formula & symmetry & system & theory & net magnetization [μB per atom] \\
\hline
CrGa$_{2}$Se$_{4}$ & P-3m1 & keeping the CrGa$_{2}$S$_{4}$ lattice & PBEsol & 0.5 \\
VO$_{2}$ & Fm-3m & keeping the CrO$_{2}$ lattice & PBEsol+U+SOC & 0.3 \\